Calculated properties

Formula & Space group & Case & Method & Remark & Formation enthalpy [eV] \\
\hline
H8CdC4N6S4 & P-1 & neutral C vacancy (2-fold site), 46-atom cell, from the pure elements & LDA & doubtful: it includes the strain energy of another functional's geometry & 1.52 \\
Zr6CoSe2 & P31m, trigonal & neutral point defect Co_Zr (14-fold site), supercell size: 27 atoms, reference: pure elements & GAM & doubtful: it includes the strain energy of another functional's geometry & 1.23 \\